First-principles data

Task: estimate the r2SCAN result for Ga7AlP8 (F-43m).
Answer: Fröhlich polaron binding energy E<sub>p</sub> (hole) 12 meV and electron polaron binding energy (Fröhlich model) 10 meV

Task: estimate the r2SCAN result for GaAlO3 (R32).
Answer: Fröhlich polaron binding energy E<sub>p</sub> (hole) 394 meV and electron polaron binding energy (Fröhlich model) 131 meV

Q: What does r2SCAN give for Ga<sub>4</sub>GeSb<sub>2</sub>Se (I-42m)?
A: The Fröhlich polaron binding energy E<sub>p</sub> (hole) is 4 meV and the electron polaron binding energy (Fröhlich model) is 1 meV.

Task: estimate the r2SCAN result for delafossite YCuO<sub>2</sub> (R-3m).
Answer: Fröhlich polaron binding energy E<sub>p</sub> (hole) 216 meV and electron polaron binding energy (Fröhlich model) 90 meV

Task: estimate the r2SCAN result for Cu2ZnSiS4 (Pc).
Answer: Fröhlich polaron binding energy E<sub>p</sub> (hole) 33 meV and electron polaron binding energy (Fröhlich model) 13 meV

Q: What does r2SCAN give for In<sub>2</sub>TeSe<sub>4</sub> (I4/m)?
A: The Fröhlich polaron binding energy E<sub>p</sub> (hole) is 53 meV and the electron polaron binding energy (Fröhlich model) is 14 meV.

Q: What does r2SCAN give for ZnScRhO<sub>4</sub> (Imma)?
A: The Fröhlich polaron binding energy E<sub>p</sub> (hole) is 143 meV and the electron polaron binding energy (Fröhlich model) is 78 meV.

Q: What does r2SCAN give for SrTaF<sub>7</sub> (P2<sub>1</sub>/m)?
A: The Fröhlich polaron binding energy E<sub>p</sub> (hole) is 510 meV and the electron polaron binding energy (Fröhlich model) is 783 meV.

Task: estimate the r2SCAN result for LiTa<sub>3</sub>O<sub>8</sub> (C2/c).
Answer: Fröhlich polaron binding energy E<sub>p</sub> (hole) 303 meV and electron polaron binding energy (Fröhlich model) 222 meV

Task: estimate the r2SCAN result for ordered Hf<sub>0.75</sub>Zr<sub>0.25</sub>O<sub>2</sub> (I-42m).
Answer: Fröhlich polaron binding energy E<sub>p</sub> (hole) 240 meV and electron polaron binding energy (Fröhlich model) 182 meV

Q: What does r2SCAN give for scheelite-type strontium molybdate (I4<sub>1</sub>/a)?
A: The Fröhlich polaron binding energy E<sub>p</sub> (hole) is 279 meV and the electron polaron binding energy (Fröhlich model) is 256 meV.

Q: What does r2SCAN give for BaCu<sub>2</sub>Te<sub>2</sub> (Pnma)?
A: The Fröhlich polaron binding energy E<sub>p</sub> (hole) is 11 meV and the electron polaron binding energy (Fröhlich model) is 13 meV.

Q: What does r2SCAN give for ordered Ga<sub>0.125</sub>Al<sub>0.875</sub>N (Cm)?
A: The Fröhlich polaron binding energy E<sub>p</sub> (hole) is 162 meV and the electron polaron binding energy (Fröhlich model) is 75 meV.

Task: estimate the r2SCAN result for ordered Sn<sub>0.25</sub>Ge<sub>0.75</sub>O<sub>2</sub> (Immm).
Answer: Fröhlich polaron binding energy E<sub>p</sub> (hole) 213 meV and electron polaron binding energy (Fröhlich model) 90 meV

Q: What does r2SCAN give for olivine-type calcium thiosilicate?
A: The Fröhlich polaron binding energy E<sub>p</sub> (hole) is 134 meV and the electron polaron binding energy (Fröhlich model) is 104 meV.

Q: What does r2SCAN give for cubic antiperovskite Ca<sub>3</sub>BiN?
A: The Fröhlich polaron binding energy E<sub>p</sub> (hole) is 22 meV and the electron polaron binding energy (Fröhlich model) is 23 meV.

Task: estimate the r2SCAN result for LiGe<sub>2</sub>N<sub>3</sub> (Cmc2<sub>1</sub>).
Answer: Fröhlich polaron binding energy E<sub>p</sub> (hole) 172 meV and electron polaron binding energy (Fröhlich model) 61 meV

Q: What does r2SCAN give for Hf<sub>2</sub>ON<sub>2</sub> (I4/mmm)?
A: The Fröhlich polaron binding energy E<sub>p</sub> (hole) is 121 meV and the electron polaron binding energy (Fröhlich model) is 90 meV.

Task: estimate the r2SCAN result for 3R-molybdenum sulfide selenide.
Answer: Fröhlich polaron binding energy E<sub>p</sub> (hole) 1 meV and electron polaron binding energy (Fröhlich model) 1 meV

Task: estimate the r2SCAN result for AlSiP (R3m).
Answer: Fröhlich polaron binding energy E<sub>p</sub> (hole) 10 meV and electron polaron binding energy (Fröhlich model) 10 meV

Task: estimate the r2SCAN result for MnP4 (Cc).
Answer: Fröhlich polaron binding energy E<sub>p</sub> (hole) 14 meV and electron polaron binding energy (Fröhlich model) 17 meV

Task: estimate the r2SCAN result for Ba<sub>2</sub>Zn<sub>2</sub>AsPO (Cm).
Answer: Fröhlich polaron binding energy E<sub>p</sub> (hole) 43 meV and electron polaron binding energy (Fröhlich model) 33 meV

Q: What does r2SCAN give for Y<sub>2</sub>(CN<sub>2</sub>)<sub>3</sub> (yttrium carbodiimide) (C2/m)?
A: The Fröhlich polaron binding energy E<sub>p</sub> (hole) is 222 meV and the electron polaron binding energy (Fröhlich model) is 162 meV.

Task: estimate the r2SCAN result for CaF2 (Fm-3m).
Answer: Fröhlich polaron binding energy E<sub>p</sub> (hole) 467 meV and electron polaron binding energy (Fröhlich model) 211 meV

Task: estimate the r2SCAN result for Ca<sub>2</sub>Ga<sub>2</sub>SiO<sub>6</sub>(OH)<sub>2</sub> (I-42m).
Answer: Fröhlich polaron binding energy E<sub>p</sub> (hole) 843 meV and electron polaron binding energy (Fröhlich model) 144 meV

Task: estimate the r2SCAN result for ordered Hf<sub>0.5</sub>Zr<sub>0.5</sub>O<sub>2</sub> (Cmmm).
Answer: Fröhlich polaron binding energy E<sub>p</sub> (hole) 278 meV and electron polaron binding energy (Fröhlich model) 218 meV

Q: What does r2SCAN give for γ-magnesium orthogermanate?
A: The Fröhlich polaron binding energy E<sub>p</sub> (hole) is 334 meV and the electron polaron binding energy (Fröhlich model) is 124 meV.

Q: What does r2SCAN give for hexagonal GaTe (P63/mmc)?
A: The Fröhlich polaron binding energy E<sub>p</sub> (hole) is 7 meV and the electron polaron binding energy (Fröhlich model) is 6 meV.

Q: What does r2SCAN give for Mg<sub>3</sub>Nb<sub>6</sub>O<sub>11</sub> (P-3m1) (remark: By 300 K the gap moves by over half of itself, which is too much for a theory of second order)?
A: The Fröhlich polaron binding energy E<sub>p</sub> (hole) is 104 meV and the electron polaron binding energy (Fröhlich model) is 83 meV.

Q: What does r2SCAN give for ordered GaSb<sub>0.5</sub>As<sub>0.5</sub> (I-42d)?
A: The Fröhlich polaron binding energy E<sub>p</sub> (hole) is 3 meV and the electron polaron binding energy (Fröhlich model) is 1 meV.

Q: What does r2SCAN give for ordered AlSb<sub>0.5</sub>As<sub>0.5</sub> (P-4m2)?
A: The Fröhlich polaron binding energy E<sub>p</sub> (hole) is 8 meV and the electron polaron binding energy (Fröhlich model) is 6 meV.

Q: What does r2SCAN give for CdTe (cadmium telluride) (P6<sub>4</sub>22)?
A: The Fröhlich polaron binding energy E<sub>p</sub> (hole) is 11 meV and the electron polaron binding energy (Fröhlich model) is 5 meV.